Simulation summary

- initially bare GaAs(110), after adsorbing 13.3 F per nm², 1.35 nm² cell: HSE06//r2SCAN+rVV10 (remark: a rebuilt layer, which a real surface needn't reach; r2SCAN+rVV10 missed its lab check on level shifts) shift of the vacuum level from the unmodified surface (against the potential deep in the slab) 1.79 eV
- tungsten disulfide (WS2), knocked-on sulfur atom, 2H polytype, bonded to 3 W, 150-atom cell at 0 K, at r2SCAN+rVV10's lattice, kicked along [-1 0.04 0.96 0.42], 4° from pointing at a bonded neighbour, on a line that passes 0.2 Å from the W atom 2.4 Å ahead, one trajectory after a recoil of 17.2 eV: PBEsol on r2SCAN geometries (remark: not checked against measurements) energy stored in the relaxed damage 6.10 eV
- uncoated rutile-phase SnO2(110), ordered monolayer of the sulfonic acid C8H18O3S (R-SO3H → RSO3* + H*, R = octyl, H* on a surface anion): optB88-vdW on rev-vdW-DF2 geometries (remark: this kind of calculation missed its lab check; sensitive to the slab's thickness; at one density or more, not every molecule is bonded to the surface) packing density with the lowest energy per molecule (out of 2.33, 3.11 and 4.66) 2.33 molecules/nm²
- monoclinic hafnium oxide, defect pair of a substitutional Sc impurity at the Hf site and a H interstitial defect, charge -1, spin 1/2, about C1 symmetry, nucleus: Hf with 7 O at 2.04 to 2.26 Å, 5.79 Å from the atom with the most spin: HSE06 hybrid DFT (remark: hardly checked against measurements for such a metal; this charge is never the stable one; the orbital term is left out, and may be large; the isotropic part lacks core polarization) isotropic ¹⁷⁷Hf hyperfine coupling a 22.1 MHz, axial ¹⁷⁷Hf hyperfine coupling b (A∥ = a + 2b) -0.48 MHz
- rhombohedral barium titanate, substitutional Na impurity at the Ba site, in the growth that favours it most, with chemical potentials relative to the elements of -2.38 eV for Na and -5.73 eV for Ba: r2SCAN with HSE06 band edges (remark: not checked against measurements) formation energy with Fermi level at valence band top (charge +1) 1.17 eV, formation energy with Fermi level at valence band top (charge -1) 2.46 eV, formation energy with Fermi level in mid gap 0.49 eV
- Cu2O (Pn-3m), Cl on O's site next to N on O's site, in its lowest form at each charge: HSEsol (remark: not checked against measurements) lowest principal value of the elastic dipole (positive if it expands the crystal) (charge 0) 9.1 eV, middle principal value of the elastic dipole (positive if it expands the crystal) (charge 0) 10.3 eV, highest principal value of the elastic dipole (positive if it expands the crystal) (charge 0) 11.3 eV
- AlH3(N(CH3)3)* on Al/Rh-terminated RhAl(110) precovered with 3.0 PF3 nm⁻², 1.01 nm² cell: RPBE//rev-vdW-DF2 (remark: the same calculation in rev-vdW-DF2 missed its lab check on clean surfaces) adsorption energy (negative if bound) -1.72 eV
- gaseous ZrCl3(hmds), name: (bis(trimethylsilyl)amido)trichlorozirconium: ωB97X-D3(BJ) zero-point energy 6.400 eV